Simulation summary

Compound, Space group, Theory, Result
Mg15BeGe8Si8N32, #1, r2SCANh, theoretical band gap with spin-orbit coupling 4.02 eV; density 3.88 g/cm³; energy above competing phases 63 meV/atom
Ag8Cd3Zn12Ga8SnS32, #1, HSEsol, theoretical band gap with spin-orbit coupling 1.89 eV; density 4.58 g/cm³; energy above competing phases 25 meV/atom
Lu15InO16Se8, Cm, r2SCANh, theoretical band gap with spin-orbit coupling 2.32 eV; density 9.31 g/cm³; energy above competing phases 34 meV/atom
Sr8PbCu7F32, Immm, r2SCANh, theoretical band gap with spin-orbit coupling 3.43 eV; density 4.68 g/cm³; energy above competing phases 24 meV/atom
YSb24As7S48, Cm, HSE06 hybrid DFT, theoretical band gap with spin-orbit coupling 1.50 eV
SrMg28CdZn2O32, #139, r2SCANh, theoretical band gap with spin-orbit coupling 4.72 eV; density 4.08 g/cm³; energy above competing phases 69 meV/atom
Cs10TaAsS8Cl4, Imm2, HSEsol, theoretical band gap with spin-orbit coupling 3.55 eV; density 3.51 g/cm³; energy above competing phases 50 meV/atom
HgZn15Ti16O48, #146, r2SCANh, theoretical band gap with spin-orbit coupling 4.09 eV; density 5.49 g/cm³; energy above competing phases 44 meV/atom
CdZn11W12O48, C2, r2SCANh, theoretical band gap with spin-orbit coupling 4.18 eV; density 7.96 g/cm³; energy above competing phases 4 meV/atom
Zn8In7Al8SbO32, #12, r2SCANh, theoretical band gap with spin-orbit coupling 2.10 eV; density 5.59 g/cm³; energy above competing phases 122 meV/atom
Ga15AlN16, #229, r2SCANh, theoretical band gap with spin-orbit coupling 2.04 eV; density 7.30 g/cm³; energy above competing phases 464 meV/atom
In31PTe32S16, #8, HSEsol, theoretical band gap with spin-orbit coupling 1.23 eV; density 5.27 g/cm³; energy above competing phases 57 meV/atom
LuY3Bi8Ta4O28, #10, r2SCANh, theoretical band gap with spin-orbit coupling 2.98 eV; density 8.62 g/cm³; energy above competing phases 64 meV/atom
CaMg12Cd3Te16, I-43m, HSEsol, theoretical band gap with spin-orbit coupling 2.61 eV; density 4.16 g/cm³; energy above competing phases 26 meV/atom
Y12In11GaS36, Pm, HSE06+D3, theoretical band gap with spin-orbit coupling 2.98 eV; density 3.79 g/cm³; energy above competing phases 122 meV/atom
LiAg7B24O40, P1, r2SCANh, theoretical band gap with spin-orbit coupling 3.71 eV; density 4.18 g/cm³; energy above competing phases 10 meV/atom